Computed values

1. cyclo[CCHCH(O)CHCHCH]* → cyclo[CCCH(O)CHCHCH]* + H* on Ru(10-15): rev-vdW-DF2 (remark: this method missed its lab check) activation barrier relative to the adsorbed reactant 0.24 eV
2. surface reaction SiHF2* → SiHF* + F* on the Si-terminated IrSi(011) surface (axes b < a < c): rev-vdW-DF2 (remark: this method missed its lab check; the saddle has no imaginary mode on a rigid slab; the barrier may be far too high, as the path may not begin at the reactant's lowest pose) activation barrier relative to the adsorbed reactant 0.34 eV
3. reaction Rh(Me-amd)* → Rh(CH3NC(CH3)NCH2)* + H* on Al/Rh-terminated RhAl(110), Me-amd: N,N'-dimethylacetamidinate: optB88-vdW//rev-vdW-DF2 (remark: the same calculation in rev-vdW-DF2 missed its lab check; the barrier may be too low, as DFT didn't follow the whole path) activation barrier relative to the adsorbed reactant 0.72 eV
4. the reaction cyclo[C(CH2CH3)(SiH)CHCHCHCH]* → (EtCp)* + SiH* on Ru/Si-terminated CsCl-type RuSi(110): r2SCAN+rVV10//rev-vdW-DF2 (remark: the same calculation in rev-vdW-DF2 missed its lab check) activation barrier relative to the adsorbed reactant 0.72 eV
5. the reaction Al(EtCp)* → Al* + (EtCp)* on Al/Ni-terminated NiAl(110): rev-vdW-DF2 (remark: this method missed its lab check) activation barrier relative to the adsorbed reactant 1.77 eV, apparent activation barrier, referenced to the gas-phase reactant -0.78 eV
6. elementary step SiHI* → SiI* + H* on the Si-terminated (210) surface of TiSi (cell with b < c < a): rev-vdW-DF2 (remark: this method missed its lab check) activation barrier relative to the adsorbed reactant 0.44 eV
7. the reaction CHNCH* → CHNC* + H* on Ir(111): optB88-vdW//rev-vdW-DF2 (remark: the same calculation in rev-vdW-DF2 missed its lab check) activation barrier relative to the adsorbed reactant 0.73 eV
8. loss of one Br atom from adsorbed SiBr3Cl to the surface, forming SiBr2Cl* and Br*, on Si-terminated TiSi2 (C54) (111): rev-vdW-DF2 (remark: this method missed its lab check) activation barrier relative to the adsorbed reactant 0.36 eV, apparent activation barrier, referenced to the gas-phase reactant -0.11 eV
9. splitting of surface-bound AlH3(N(CH3)3) into surface-bound AlH3 and N(CH3)3 fragments on the (110) face of tungsten: rev-vdW-DF2 (remark: this method missed its lab check; the barrier may be too low, as DFT didn't follow the whole path; it probably has a faster way to split) activation barrier relative to the adsorbed reactant 1.43 eV, apparent activation barrier, referenced to the gas-phase reactant -2.40 eV
10. reaction Rh(C2H4)2(acac)* → Rh(CH3C(O)CHC(CH2)O)(C2H4)2* + H* on Rh(111) precovered with 23.5 B per nm², 1.57 nm² cell, acac: acetylacetonate: RPBE//rev-vdW-DF2 (remark: an adsorbed state may be short-lived; the layer has a lower arrangement that the search missed; the search may have missed a lower arrangement of the layer; the reactant is unbound in this method, so this means little) activation barrier relative to the adsorbed reactant 1.13 eV
11. WO2F2_ads → WO2F_ads + F_ads on silicon-terminated tetragonal WSi2(112): rev-vdW-DF2 (remark: this method missed its lab check; the barrier may be too low, as DFT didn't follow the whole path) activation barrier relative to the adsorbed reactant 0.38 eV, apparent activation barrier, referenced to the gas-phase reactant -2.62 eV
12. the reaction SiO* → O* + Si* on Al-terminated θ-CuAl2(001): RPBE//rev-vdW-DF2 activation barrier relative to the adsorbed reactant 0.46 eV, apparent activation barrier, referenced to the gas-phase reactant -1.71 eV
13. the reaction Mo(CH3NCH2)(N(CH3)2)* → Mo(N(CH3)2)* + CH3NCH2* on Mo(111): r2SCAN+rVV10//rev-vdW-DF2 (remark: the same calculation in rev-vdW-DF2 missed its lab check) activation barrier relative to the adsorbed reactant 0.69 eV
14. the reaction Si2H6* → 2 SiH3* on Si-terminated PtSi(011) (axes b < a < c): RPBE//rev-vdW-DF2 (remark: the reactant is unbound in this method, so this means little) activation barrier relative to the adsorbed reactant 0.73 eV
15. the reaction MoO(NH2)Cl3* → MoO(NH)Cl3* + H* on Mo/N-terminated β-Mo2N(001): RPBE//rev-vdW-DF2 activation barrier relative to the adsorbed reactant 1.60 eV
16. surface reaction Co(CO)(NO)_ads → Co(CO)_ads + NO_ads at the Al/Co-terminated (110) surface of CoAl: optB88-vdW//rev-vdW-DF2 (remark: the same calculation in rev-vdW-DF2 missed its lab check; the saddle has no imaginary mode on a rigid slab) activation barrier relative to the adsorbed reactant 0.52 eV
17. reaction Sc(MeCp)2* → Sc(cyclo[C(CH2)CHCHCHCH])(MeCp)* + H* on Al/Sc-terminated Al3Sc(111): r2SCAN+rVV10//rev-vdW-DF2 (remark: the same calculation in rev-vdW-DF2 missed its lab check) activation barrier relative to the adsorbed reactant 1.31 eV
18. reaction Ti(CH3CH(CH3)O)4(NH2)* → Ti(CH3CH(CH3)O)4(NH)* + H* on N/Ti-terminated TiN(100): r2SCAN+rVV10//rev-vdW-DF2 (remark: the same calculation in rev-vdW-DF2 missed its lab check) activation barrier relative to the adsorbed reactant 1.42 eV
19. the reaction NO* → N* + O* on Ni/Si-terminated NiSi(111): rev-vdW-DF2 (remark: this method missed its lab check) activation barrier relative to the adsorbed reactant 0.16 eV
20. reaction cyclo[C(CH2CH3)CH2CH2CHCH]* → EtCpH* + H* on Ni-terminated δ-Ni2Si(100) (axes b < a < c), EtCpH: 1-ethylcyclopentadiene: r2SCAN+rVV10//rev-vdW-DF2 (remark: the same calculation in rev-vdW-DF2 missed its lab check) activation barrier relative to the adsorbed reactant 0.17 eV
21. SiClF3(ads) → SiF3(ads) + Cl(ads) on Si-terminated NbSi2(10-12): RPBE//rev-vdW-DF2 (remark: the reactant is unbound in this method, so this means little) activation barrier relative to the adsorbed reactant 0.71 eV
22. Cl loss from MoCl5* to give MoCl4* and Cl* on the Si-terminated (10-11) facet of hexagonal-phase MoSi2: rev-vdW-DF2 (remark: this method missed its lab check; the surface itself rearranges; it probably has a faster way to split) activation barrier relative to the adsorbed reactant 0.26 eV, apparent activation barrier, referenced to the gas-phase reactant -2.80 eV
23. the reaction SiF2N(CH3)2* → N(CH3)2* + SiF2* on Si-terminated Mo3Si(110): r2SCAN+rVV10//rev-vdW-DF2 (remark: the same calculation in rev-vdW-DF2 missed its lab check) activation barrier relative to the adsorbed reactant 0.97 eV
24. dissociation of adsorbed CpH into adsorbed Cp and H on Hf/N-terminated HfN(100): rev-vdW-DF2 (remark: this method missed its lab check; the program warned about an electronic state) activation barrier relative to the adsorbed reactant 0.80 eV, apparent activation barrier, referenced to the gas-phase reactant -0.92 eV
25. the reaction SiF2N(CH3)2* → SiFN(CH3)2* + F* on Co/Si-terminated CoSi(100): RPBE//rev-vdW-DF2 activation barrier relative to the adsorbed reactant 1.17 eV
26. the reaction SiClI3* → SiI3* + Cl* on Si-terminated ZrSi2(021) (axes c < a < b): RPBE//rev-vdW-DF2 (remark: the path may rise further; only an estimate, as no saddle converged; the reactant is unbound in this method, so this means little; the top lies below the separated reactants or products) activation barrier relative to the adsorbed reactant -0.43 eV
27. dissociation of adsorbed Al(CH3)3F into adsorbed Al(CH3)3 and F on the Al/Ir-terminated IrAl(110) surface: r2SCAN+rVV10//rev-vdW-DF2 (remark: the same calculation in rev-vdW-DF2 missed its lab check) activation barrier relative to the adsorbed reactant 1.79 eV
28. Al(C2H5)F(ads) → Al(C2H5)(ads) + F(ads) on Al-terminated Al3Ta(110): optB88-vdW//rev-vdW-DF2 (remark: the same calculation in rev-vdW-DF2 missed its lab check; the top lies below the separated reactants or products) activation barrier relative to the adsorbed reactant 0.58 eV